[rev-vdW-DF2] TiO2 (anatase, (101) surface, no adsorbates), ordered monolayer of the sulfonic acid C6H6O3S (R-SO3H → RSO3* + H*, R = phenyl, H* on a surface anion), grafting density 3.45 molecules/nm², 2 per simulation cell: mean number of bonds to the surface = 1.5 per molecule, mean bond length from the molecule's O to the surface's Ti = 2.08 Å
[rev-vdW-DF2] clean TiN(100) surface, ordered monolayer of the thiol C12H10S (R-SH → RS* + ½ H2, R = biphenyl-4-yl), grafting density 3.2 molecules/nm², 2 per simulation cell: mean number of bonds to the surface = 2 per molecule, mean bond length from the molecule's S to the surface's Ti = 2.64 Å
[rev-vdW-DF2] Si(111) with every atop Si site capped by one H atom, ordered monolayer of the alkene C4H8 (Si-H* + R-CH=CH2 → Si-CH2CH2R*, R = ethyl), grafting density 3.13 molecules/nm², 2 per simulation cell: mean number of bonds to the surface = 1 per molecule, mean bond length from the molecule's C to the surface's Si = 1.91 Å
[rev-vdW-DF2] α-SiO2(0001) (quartz) bearing 9.7 geminal Si-OH groups per nm², ordered monolayer of the aminosilane C10H17NSi (O-H* + R-SiMe2(NMe2) → O-SiMe2R* + HNMe2, R = phenyl), grafting density 2.44 molecules/nm², 2 per simulation cell: mean number of bonds to the surface = 1 per molecule, mean bond length from the molecule's Si to the surface's O = 1.69 Å
[rev-vdW-DF2] bare α-Al2O3(0001) slab, ordered monolayer of C6H6O (R-OH → RO* + H*, R = phenyl, H* on a surface anion), grafting density 5.11 molecules/nm², 2 per simulation cell: mean number of bonds to the surface = 1 per molecule, mean bond length from the molecule's O to the surface's Al = 1.70 Å
[rev-vdW-DF2] clean Cu2O(111) surface, ordered monolayer of the thiol C7H8S (R-SH → RS* + H*, R = benzyl, H* on a surface anion), grafting density 3.23 molecules/nm², 1 per simulation cell (remark: a non-stoichiometric surface may be more stable; includes a rearrangement of the surface): mean number of bonds to the surface = 2 per molecule, mean bond length from the molecule's S to the surface's Cu = 2.19 Å
[rev-vdW-DF2] bare (001)-oriented monoclinic HfO2 surface, ordered monolayer of the phosphonic acid C12H11O3P (R-PO(OH)2 → RPO3H* + H*, R = biphenyl-4-yl, H* on a surface anion), grafting density 2.53 molecules/nm², 2 per simulation cell (remark: protons moved, so the layer isn't quite the equation's product; includes a rearrangement of the surface): mean number of bonds to the surface = 4 per molecule, mean bond length from the molecule's O to the surface's Hf = 2.26 Å
[rev-vdW-DF2] clean Cu(100) single-crystal surface, ordered monolayer of the carboxylic acid C7H6O2 (R-COOH → RCOO* + ½ H2, R = phenyl), grafting density 3.94 molecules/nm², 2 per simulation cell: mean number of bonds to the surface = 3 per molecule, mean bond length from the molecule's O to the surface's Cu = 2.07 Å